Compound  Case  Functional  Remark  Result
La–Y co-doped polar o-phase HfO₂ (Pca2_1) with La on 6.25% and Y on 6.25% of cation sites, compensated by vacancies on 3.12% of O sites  stress-free, one quasi-random Hf28La2Y2O62 cell, single domain, axis 1 the long one and 3 along the polarization as counted from fluorite  GGA-PBEsol  not checked against measurements  e33 -0.88 C m⁻²; e31 -0.13 C m⁻²; e32 -1.01 C m⁻²; e15 0.05 C m⁻²; e24 0.86 C m⁻²
polar orthorhombic (Pca21) ZrO₂ with Al on 6.25% of the cation sites and compensating vacancies on 1.56% of the O sites  (111) film at +2% biaxial strain, one quasi-random Zr30Al2O63 cell, single domain, axis 1 the long one and 3 along the polarization as counted from fluorite  r²SCAN+rVV10  not checked against measurements; the polar phase is strongly distorted; functionals disagree widely  e33 -1.40 C m⁻²
wurtzite-type AlN with gadolinium substituted on 8.33% of the cation sites  (0001) film at +2% biaxial strain, one quasi-random Al44Gd4N48 cell, single domain  GGA-PBEsol  not checked against measurements  e33 2.16 C m⁻²; e31 -0.58 C m⁻²; e15 -0.22 C m⁻²; substrate-clamped piezoelectric coefficient (e31,f) -1.48 C m⁻²
polar o-ZrO₂ co-doped on the cation sublattice with Ge (3.12%) and Ti (3.12%)  stress-free, one quasi-random Zr30GeTiO64 cell, single domain, axis 1 the long one and 3 along the polarization as counted from fluorite  DFT-LDA  not checked against measurements  e33 -2.02 C m⁻²; e31 -1.88 C m⁻²; e32 -2.07 C m⁻²; e15 -0.33 C m⁻²; e24 0.94 C m⁻²
wurtzite GaN with Y on 8.33% of the cation sites  (0001) film at +2% biaxial strain, one quasi-random Ga44Y4N48 cell, single domain  r²SCAN  not checked against measurements  e33 1.35 C m⁻²; e31 -0.29 C m⁻²; e15 -0.17 C m⁻²; substrate-clamped piezoelectric coefficient (e31,f) -0.72 C m⁻²
wurtzite-type Al₀.₇₅Sc₀.₂₅N with boron substituted on 4.17% of the cation sites  stress-free, one quasi-random Al34Sc12B2N48 cell, single domain  r²SCAN  not checked against measurements  e33 2.13 C m⁻²; e31 -0.61 C m⁻²; e15 -0.18 C m⁻²; substrate-clamped piezoelectric coefficient (e31,f) -1.71 C m⁻²
wurtzite-type AlN with lutetium substituted on 16.7% of the cation sites  stress-free, one quasi-random Al40Lu8N48 cell, single domain  DFT-LDA  not checked against measurements  e33 2.01 C m⁻²; e31 -0.75 C m⁻²; e15 -0.35 C m⁻²; substrate-clamped piezoelectric coefficient (e31,f) -1.67 C m⁻²
Pca21-phase HfO₂ with W on 12.5% and vacancies on 6.25% of the cation sites, the vacancies compensating the dopant charge  stress-free, one quasi-random Hf26W4O64 cell, single domain, axis 1 the long one and 3 along the polarization as counted from fluorite  r²SCAN+rVV10  not checked against measurements  e33 -1.79 C m⁻²; e31 -3.12 C m⁻²; e32 -2.09 C m⁻²; e15 -0.65 C m⁻²; e24 0.41 C m⁻²
yttrium-doped wurtzite ZnO (8.33% of the cation sites) with 4.17% compensating cation vacancies  stress-free, one quasi-random Zn42Y4O48 cell, single domain  DFT-LDA  not checked against measurements; functionals disagree widely  e33 1.13 C m⁻²
wz-Al₀.₆₇Sc₀.₃₃N:Ca,Si with 2.08% Ca and 2.08% Si as percentages of all cation sites  stress-free, one quasi-random Al30Sc16SiCaN48 cell, single domain  GGA-PBEsol  not checked against measurements  e33 2.65 C m⁻²; e31 -0.72 C m⁻²; e15 -0.27 C m⁻²; substrate-clamped piezoelectric coefficient (e31,f) -2.59 C m⁻²
polar orthorhombic (Pca21) HfO₂ with In on 6.25% of the cation sites and compensating vacancies on 1.56% of the O sites  (001) film at -2% biaxial strain, one quasi-random Hf30In2O63 cell, single domain, axis 1 the long one and 3 along the polarization as counted from fluorite  r²SCAN+rVV10  not checked against measurements  e33 -0.66 C m⁻²; e31 -0.78 C m⁻²; e32 -1.27 C m⁻²; e15 0.03 C m⁻²; e24 0.73 C m⁻²
polar orthorhombic (Pca21) Hf₀.₅Zr₀.₅O₂ with Pb on 9.38% of the cation sites and compensating vacancies on 4.69% of the O sites  stress-free, one quasi-random Zr15Hf14Pb3O61 cell, single domain, axis 1 the long one and 3 along the polarization as counted from fluorite  r²SCAN  not checked against measurements  e33 -1.64 C m⁻²; e31 -1.93 C m⁻²; e32 -2.45 C m⁻²; e15 -0.38 C m⁻²; e24 0.55 C m⁻²
polar orthorhombic (Pca21) HfO₂ with Be on 3.12% of the cation sites and compensating vacancies on 1.56% of the O sites  (111) film at +2% biaxial strain, one quasi-random Hf31BeO63 cell, single domain, axis 1 the long one and 3 along the polarization as counted from fluorite  GGA-PBEsol  not checked against measurements  e33 -1.63 C m⁻²; e31 -2.30 C m⁻²; e32 -1.57 C m⁻²; e15 -0.25 C m⁻²; e24 0.63 C m⁻²
columnar-ordered Y-substituted wurtzite AlN (Y on 8.33% of cation sites, filled columns parallel to the c axis)  stress-free, Al44Y4N48 cell, single domain  GGA-PBEsol  not checked against measurements  e33 1.64 C m⁻²; e31 -0.66 C m⁻²; e15 -0.40 C m⁻²; substrate-clamped piezoelectric coefficient (e31,f) -1.21 C m⁻²
polar orthorhombic (Pca21) HfO₂ with Mg on 3.12% of the cation sites and compensating vacancies on 1.56% of the O sites  stress-free, one quasi-random Hf31MgO63 cell, single domain, axis 1 the long one and 3 along the polarization as counted from fluorite  DFT-LDA  not checked against measurements  e33 -1.33 C m⁻²; e31 -1.12 C m⁻²; e32 -1.32 C m⁻²; e15 -0.15 C m⁻²; e24 0.69 C m⁻²
polar orthorhombic (Pca21) Hf₀.₅Zr₀.₅O₂ with Fe on 6.25% of the cation sites and compensating vacancies on 1.56% of the O sites  stress-free, one quasi-random Hf15Zr15Fe2O63 cell, single domain, axis 1 the long one and 3 along the polarization as counted from fluorite  DFT-LDA  not checked against measurements  e33 -1.91 C m⁻²; e31 -1.90 C m⁻²; e32 -1.89 C m⁻²; e15 -0.27 C m⁻²; e24 0.70 C m⁻²
wz-AlN:Mg,Ta with 25% Mg and 12.5% Ta as percentages of all cation sites  (0001) film at -2% biaxial strain, one quasi-random Al30Mg12Ta6N48 cell, single domain  GGA-PBEsol  not checked against measurements  e33 1.56 C m⁻²; e31 -0.68 C m⁻²; e15 -0.45 C m⁻²; substrate-clamped piezoelectric coefficient (e31,f) -1.34 C m⁻²
Al–Si co-doped polar o-phase HfO₂ (Pca2_1) with Al on 6.25% and Si on 3.12% of cation sites, compensated by vacancies on 1.56% of O sites  stress-free, one quasi-random Hf29Al2SiO63 cell, single domain, axis 1 the long one and 3 along the polarization as counted from fluorite  r²SCAN+rVV10  not checked against measurements  e33 -1.66 C m⁻²; e31 -1.98 C m⁻²; e32 -1.55 C m⁻²; e15 -0.50 C m⁻²; e24 0.83 C m⁻²
wurtzite-type ZnO with magnesium substituted on 50% of the cation sites  (0001) film at +1% biaxial strain, one quasi-random Zn24Mg24O48 cell, single domain  r²SCAN+rVV10  not checked against measurements  e33 1.77 C m⁻²; e31 -0.64 C m⁻²; e15 -0.41 C m⁻²; substrate-clamped piezoelectric coefficient (e31,f) -1.84 C m⁻²
wurtzite AlN with Zn on 8.33% of the cation sites and Zr on 8.33% of the cation sites  (0001) film at +3% biaxial strain, one quasi-random Al40Zn4Zr4N48 cell, single domain  DFT-LDA  not checked against measurements  e33 2.82 C m⁻²; e31 -0.56 C m⁻²; e15 -0.17 C m⁻²; substrate-clamped piezoelectric coefficient (e31,f) -2.08 C m⁻²
wurtzite AlN with Ca on 16.7% of the cation sites and Ti on 16.7% of the cation sites  (0001) film at +2% biaxial strain, one quasi-random Al32Ca8Ti8N48 cell, single domain  r²SCAN  not checked against measurements  e33 1.83 C m⁻²; e31 -0.40 C m⁻²; e15 -0.14 C m⁻²; substrate-clamped piezoelectric coefficient (e31,f) -1.35 C m⁻²
wurtzite GaN with Sb on 16.7% of the cation sites  stress-free, one quasi-random Ga40Sb8N48 cell, single domain  r²SCAN  not checked against measurements; the gap is narrow, which makes responses unsure  e33 0.13 C m⁻²; e31 0.00 C m⁻²; e15 -0.25 C m⁻²; substrate-clamped piezoelectric coefficient (e31,f) -0.04 C m⁻²
wz-GaN:Zn,Ta with 33.3% Zn and 16.7% Ta as percentages of all cation sites  stress-free, one quasi-random Ga24Zn16Ta8N48 cell, single domain  r²SCAN+rVV10  not checked against measurements  e33 1.41 C m⁻²; e31 -0.42 C m⁻²; e15 -0.19 C m⁻²; substrate-clamped piezoelectric coefficient (e31,f) -1.02 C m⁻²
wurtzite-type ZnO with calcium substituted on 25% of the cation sites  (0001) film at -3% biaxial strain, one quasi-random Zn36Ca12O48 cell, single domain  DFT-LDA  not checked against measurements  e33 1.20 C m⁻²; e31 -0.72 C m⁻²; e15 -0.64 C m⁻²; substrate-clamped piezoelectric coefficient (e31,f) -1.38 C m⁻²